1. Li7NpSe6 (#146): r2SCAN shifted to the HSE06 gap zero-frequency electronic refractive index 2.51, high-frequency dielectric constant 6.31, real refractive index (589 nm) 2.59, long-wavelength refractive-index anisotropy 0.123, birefringence at a wavelength of 589 nm 0.556, direct optical absorption onset E_onset at 1 μm⁻¹ 1.40 eV
2. RaZnP2O7 (#2): r2SCAN nearest-neighbour bond length d(P–O) 1.49 Å, nearest-neighbour bond length d(Zn–O) 1.95 Å, nearest-neighbour bond length d(Ra–O) 2.81 Å
3. Ca2TiIr4Si3 (#115): r2SCAN (remark: metallic, and in good metals electrons carry most of the heat) Pugh's ratio B/G 2.43, longitudinal elastic wave velocity (vl) 5.11 km s⁻¹, shear sound velocity 2.63 km s⁻¹, average sound velocity 2.95 km s⁻¹, TD 340 K, minimum lattice contribution to the thermal conductivity 0.87 W m⁻¹ K⁻¹
4. Na3LaI6 (#5): r2SCAN+rVV10 La 5d PDOS per atom integrated over occupied states 1.7, La 4f PDOS per atom integrated over occupied states 0.2, centre of gravity of the occupied La 4f states with respect to the top of the valence band -0.60 eV, I 5p PDOS per atom integrated over occupied states 5.5, centre of gravity of the occupied I 5p states with respect to the top of the valence band -1.00 eV
5. Ti5MoBi2 (#139): r2SCAN CIELAB lightness L* 78, CIE a* -1, b* 1, CIELAB chroma C* 2
6. Na2NpMoO6 (#14): r2SCAN+U ΔHf -2.43 eV per atom
7. Ba4SbIBr2 (#10): HSE06 calculated energy band gap 0.00 eV
8. Ag5CrBr8 (#65): r2SCAN+U+rVV10 ΔHf -0.57 eV per atom